First-principles data

| crystal | symmetry | case | functional | remark | result |
|---|---|---|---|---|---|
| half-Heusler MnPtSn | - | Ir$_\text{Pt}$, 25% Ir | GGA-PBEsol | - | unit cell dimension a 6.110 Å; ⟨d$_{NN}$⟩ (dopant site, 8-fold coordination) 2.621 Å; relative change in volume per atom -0.430 % |
| LiAlS2 | R3m | (11-20) surface, 3.8 Å film | GGA-PBE | - | E$_{surf}$ 0.11 J/m2 |
| ilmenite-type zinc metatitanate | - | (0001) slab, 18.4 Å film | GGA-PBEsol | - | EA 3.38 eV |
| MnCoNi$_2$ | Pmmm, #47 | (110) slab, 8.3 Å film | PW91 | - | density of states N(E) averaged over approximately E$_F$ ± 0.2 eV 1.048 states/eV per atom; spin polarization near the Fermi level -58.17 %; highest spin moment of any atom 3.902 Bohr magnetons |
| TaNb$_2$AsP$_2$ | Cm, #8 | S$_\text{P}$ (site 3 of 4), 1 in 12 | MACE-MPA-0 (machine-learned potential) | - | substitutional energy 0.32 eV |
| SnSi2CGe2 | I-4m2 | (100) surface, 7.3 Å film | r²SCAN | - | work function φ 4.96 eV |
| Li$_2$TaNbO$_6$ | Amm2, #38 | - | LDA | doubtful | CBM effective mass 2.59 m0 |
| InGaBi$_2$ | P$\bar{4}$m2, #115 | (001) slab, 9.5 Å film | LDA | doubtful: the k-mesh, or the interpolation on it, may be too coarse | density of states N(E) averaged over approximately E$_F$ ± 0.2 eV 0.318 states/eV per atom |
| Bi$_2$Sb$_2$S$_3$Te$_2$Se | Cm, #8 | - | HSE06@PBE | - | theoretical energy gap 0.68 eV |
| In$_2$PAs | P3m1, #156 | Pb$_\text{In}$ (site 3 of 6), 1 in 18 | LDA | - | unit cell dimension a 4.212 Å; lattice parameter c 20.58 Å; ⟨d$_{NN}$⟩ (dopant site, 4-fold coordination) 2.713 Å; relative change in volume per atom 1.212 % |
| rhombohedral antimony | - | Sn$_\text{Sb}$, 1 in 32 | r²SCAN+rVV10 | doubtful: it includes the strain energy of another functional's geometry | substitutional energy -0.09 eV |
| LaRhSi$_3$ | I4mm, #107 | (100) slab, 6.4 Å film | GGA-PBE | doubtful: it includes the strain energy of another functional's geometry | E$_{surf}$ 1.12 J/m2 |
| HfTiN$_2$ | P$\bar{3}$m1, #164 | (10$\bar{1}$0) slab, 10.7 Å film | WC | - | work function φ 4.14 eV |
| CuCoAl$_2$ | P4/mmm, #123 | (110) slab, 4.0 Å film | LDA | - | E$_{surf}$ 1.96 J/m2 |
| RuAg$_2$ | Fm$\bar{3}$m, #225 | (111) slab, 3.6 Å film | LDA | - | total magnetic moment per atom 0.64 μB/atom |
| β-yttrium pyrosilicate | C2/m, #12 | Al$_\text{Si}$, 1 in 6 | GGA-PBEsol | - | unit cell dimension a 6.811 Å; cell parameter along the b axis 9.079 Å; lattice parameter c 4.792 Å; ⟨d$_{NN}$⟩ (dopant site, 4-fold coordination) 1.754 Å; relative change in volume per atom 1.615 % |